Simulation summary

Q: What does DFT (r2SCAN) give for migration of the O vacancy in Al2O3 (θ-phase, 2+ charge state) (remark: not checked against measurements)?
A: The migration barrier (one hop, over the second shortest distance, 2.57 Å) is 1.92 eV.

Q: What does hybrid DFT (HSE06) give for diffusion of the O_S-Va_S complex in hexagonal MoS2 (P63/mmc) (bulk 2H, neutral charge state) (remark: At the highest saddle the closed shell isn't the lowest electronic state; If the spin changes on the way, to 2 unpaired electrons, the barrier in r2SCAN could be as low as 2.74 eV; If the spin changes on the way, to 2 unpaired electrons, the barrier in HSE06 could be as low as 2.54 eV)?
A: The migration barrier (within the (0 0 1) plane) is 2.97 eV and the top of the highest hop in which the guest moves is 2.97 eV.

Task: estimate the RPA+ on r2SCAN's orbitals result for Al migration by the interstitial mechanism in TiO2 (anatase, charge +3) (remark: this method missed its lab check).
Answer: migration barrier (in all three dimensions) 1.07 eV

Q: What does DFT (r2SCAN) give for migration of the N interstitial in hexagonal SiC (P63mc) (4H, neutral charge state, unpaired electrons: 1)?
A: The migration barrier (within the (0 0 1) plane) is 2.44 eV and the upper bound on the migration barrier (in all three dimensions) is 3.08 eV.

Q: What does DFT (r2SCAN) give for H migration by the interstitial mechanism in Si3N4 (P63/m) (β-phase, charge -1)?
A: The migration barrier (along [0 0 1]) is 0.72 eV and the upper bound on the migration barrier (in all three dimensions) is 2.05 eV.

Task: estimate the hybrid DFT (HSE06) result for migration of the Cl interstitial in ZnTe (zinc-blende, 1- charge state) (remark: this method missed its lab check).
Answer: migration barrier (in all three dimensions) 1.03 eV

Q: What does RPA+ on HSE06's orbitals give for diffusion of the F_O-Va_O complex in MgO (rock-salt, 1+ charge state) (remark: At the highest saddle the closed shell isn't the lowest electronic state; this method missed its lab check)?
A: The migration barrier (in all three dimensions) is 4.37 eV.

Task: estimate the CCSD(T) embedded in RPA+ result for migration of the Ca interstitial in Si (diamond-cubic, 2+ charge state).
Answer: migration barrier (in all three dimensions) 1.69 eV